Computed values

Zr3Ti3Ge2Si [P-62m] / PET-OMat-S (machine-learned potential) / lowest zone-centre optic mode frequency (negative when imaginary) 136.0 1/cm